First-principles data

r²SCAN with HSE06 band edges run on cubic indium germanate, oxygen-site nitrogen, site at 0.12 0.12 0.12, multiplicity 8, Wyckoff letter a (remark: further charges may be stable) finished: transition level above valence band (0/-1) = 0.86 eV, transition level below conduction band (0/-1) = 2.22 eV
HSE06 hybrid DFT run on NpLi4O5(001) in I4/m, NpLi4O5 termination above NpLi4O5, from the bulk band edges finished: ionization potential = 5.93 eV
r2SCAN meta-GGA run on Be2SnGeP4 in I-4, (001) surface, ending in half a plane of BeSn over 2 P, from the bulk band edges finished: ionization potential = 4.61 eV
r2SCAN meta-GGA run on lutetium pyrosilicate(001) in P43212, half a layer of Lu2Si2O2 termination above O, O, O, O, O, Lu2Si2O2, O, O, O, O, O, Lu2Si2O2, O, O, O, O, O and Lu2Si2O2 finished: outer atoms move out from slab middle (Si) = -0.73 Å, outer atoms move out from slab middle (O) = 0.23 Å, outer atoms move out from slab middle (Lu) = -0.46 Å